Calculated properties

[r2SCAN with semicore states] low-density non-crystalline InGaZnO4 (mass density 5.53 g/cm³), Ga atom (bonded to 4 O at 1.82 to 1.88 Å), pristine structure from quench run 4 (remark: such values missed their lab check; a learned potential made the glass): quadrupole coupling C_Q of ⁷¹Ga = 27.5 MHz